r2SCAN run on Al2AuZr2 [P4/mbm, #127] finished: average Bader volume of Zr = 16.6 Å^3, average Bader volume of Au = 32.0 Å^3, average Bader volume of Al = 14.4 Å^3
r2SCAN run on paraelectric LiNbO3 [R-3c] finished: average Bader volume of Li = 3.3 Å^3, average Bader volume of Nb = 8.8 Å^3, average Bader volume of O = 13.7 Å^3
r2SCAN run on BLa3O9Te [P6_3, #173] finished: average Bader volume of La = 18.5 Å^3, average Bader volume of B = 1.5 Å^3, average Bader volume of Te = 8.6 Å^3, average Bader volume of O = 14.5 Å^3
r2SCAN run on CsCl-type RhY finished: average Bader volume of Y = 14.5 Å^3, average Bader volume of Rh = 25.4 Å^3
r2SCAN run on Au2In4Mg5 [Pbam, #55] finished: average Bader volume of Mg = 6.9 Å^3, average Bader volume of Au = 32.9 Å^3, average Bader volume of In = 32.9 Å^3
r2SCAN run on Hf2In3Ti [Cmmm, #65] finished: average Bader volume of Hf = 18.6 Å^3, average Bader volume of Ti = 14.1 Å^3, average Bader volume of In = 24.2 Å^3
r2SCAN run on Mg3TiIr4 [P4/mmm] finished: average Bader volume of Mg = 4.7 Å^3, average Bader volume of Ti = 8.6 Å^3, average Bader volume of Ir = 23.6 Å^3
r2SCAN run on CuAu4ZnAl2 [R-3m] finished: average Bader volume of Cu = 11.3 Å^3, average Bader volume of Au = 21.9 Å^3, average Bader volume of Zn = 11.1 Å^3, average Bader volume of Al = 6.7 Å^3
r²SCAN+rVV10 run on AgGaTe3 [C2/c, #15] finished: average Bader volume of Ag = 22.0 Å^3, average Bader volume of Ga = 17.3 Å^3, average Bader volume of Te = 34.4 Å^3
r²SCAN+rVV10 run on C4H10N8O6 [P-1, #2] finished: average Bader volume of C = 5.8 Å^3, average Bader volume of H = 2.3 Å^3, average Bader volume of O = 15.4 Å^3, average Bader volume of N = 12.6 Å^3
r2SCAN run on CaAu8Al2 [C2/m] finished: average Bader volume of Ca = 13.2 Å^3, average Bader volume of Au = 22.0 Å^3, average Bader volume of Al = 6.8 Å^3
r2SCAN run on AgCScY2 [P4/mmm, #123] finished: average Bader volume of Y = 17.2 Å^3, average Bader volume of Sc = 13.4 Å^3, average Bader volume of Ag = 41.3 Å^3, average Bader volume of C = 19.4 Å^3
r²SCAN+rVV10 run on C6H4ClNO3 [P2_1/c, #14] finished: average Bader volume of C = 8.4 Å^3, average Bader volume of H = 3.6 Å^3, average Bader volume of O = 16.8 Å^3, average Bader volume of N = 13.3 Å^3, average Bader volume of Cl = 27.6 Å^3
r2SCAN run on InPdTi [Cmcm, #63] finished: average Bader volume of Ti = 12.4 Å^3, average Bader volume of Pd = 19.6 Å^3, average Bader volume of In = 20.3 Å^3
r2SCAN run on Sc8CuC4 [I4/m] finished: average Bader volume of Sc = 12.9 Å^3, average Bader volume of Cu = 38.8 Å^3, average Bader volume of C = 19.3 Å^3
r²SCAN+rVV10 run on AsY2 [Pnma, #62] finished: average Bader volume of Y = 22.7 Å^3, average Bader volume of As = 32.2 Å^3
r²SCAN+rVV10 run on C10H10ClFN2OS [P-1] finished: average Bader volume of F = 16.5 Å^3
r2SCAN run on GeNi2Y [P6_3/mmc, #194] finished: average Bader volume of Y = 15.1 Å^3, average Bader volume of Ni = 15.6 Å^3, average Bader volume of Ge = 18.5 Å^3
r2SCAN run on neptunium sesquisulfide [Pnma, #62] finished: average Bader volume of Np = 20.4 Å^3, average Bader volume of S = 24.8 Å^3
r2SCAN run on Fe2PSiZr [I4mm, #107] finished: average Bader volume of Zr = 13.4 Å^3, average Bader volume of Fe = 11.7 Å^3, average Bader volume of Si = 12.8 Å^3, average Bader volume of P = 16.1 Å^3
r2SCAN run on FLaMo2O7 [P2/c, #13] finished: average Bader volume of La = 18.7 Å^3, average Bader volume of Mo = 9.8 Å^3, average Bader volume of O = 16.4 Å^3, average Bader volume of F = 18.5 Å^3
r2SCAN run on Cu5Pt2 [C2/m, #12] finished: average Bader volume of Pt = 17.3 Å^3, average Bader volume of Cu = 10.8 Å^3
r2SCAN run on CrLi3N3Sr [R-3, #148] finished: average Bader volume of Li = 3.1 Å^3, average Bader volume of Sr = 16.8 Å^3, average Bader volume of Cr = 10.6 Å^3, average Bader volume of N = 18.5 Å^3
r²SCAN+rVV10 run on As2KRbS4 [C2, #5] finished: average Bader volume of Rb = 27.9 Å^3, average Bader volume of K = 22.8 Å^3, average Bader volume of As = 23.6 Å^3, average Bader volume of S = 33.2 Å^3
r2SCAN run on CrLiO4Rb [P6_3, #173] finished: average Bader volume of Rb = 26.0 Å^3, average Bader volume of Li = 3.1 Å^3, average Bader volume of Cr = 7.2 Å^3, average Bader volume of O = 18.3 Å^3
r2SCAN run on Mn5MoTi4 [P4/mmm, #123] finished: average Bader volume of Ti = 10.1 Å^3, average Bader volume of Mo = 15.0 Å^3, average Bader volume of Mn = 15.6 Å^3
r2SCAN run on GaLiO6Se2 [I-42d, #122] finished: average Bader volume of Li = 3.1 Å^3, average Bader volume of Ga = 6.9 Å^3, average Bader volume of Se = 17.0 Å^3, average Bader volume of O = 15.0 Å^3
r2SCAN run on Cu4La3Zn2 [C2/m, #12] finished: average Bader volume of La = 23.2 Å^3, average Bader volume of Cu = 20.4 Å^3, average Bader volume of Zn = 20.5 Å^3
r2SCAN run on Rh2TaV [P4/mmm, #123] finished: average Bader volume of Ta = 14.0 Å^3, average Bader volume of V = 9.5 Å^3, average Bader volume of Rh = 17.4 Å^3
r2SCAN run on MoCoNi6 [Amm2] finished: average Bader volume of Mo = 12.7 Å^3, average Bader volume of Co = 10.6 Å^3, average Bader volume of Ni = 10.9 Å^3
r²SCAN+rVV10 run on PuSe4Tl5 [C2/m, #12] finished: average Bader volume of Tl = 31.3 Å^3, average Bader volume of Pu = 21.8 Å^3, average Bader volume of Se = 32.3 Å^3
r2SCAN run on CaO5Te2 [Pbcn, #60] finished: average Bader volume of Ca = 12.0 Å^3, average Bader volume of Te = 19.9 Å^3, average Bader volume of O = 17.6 Å^3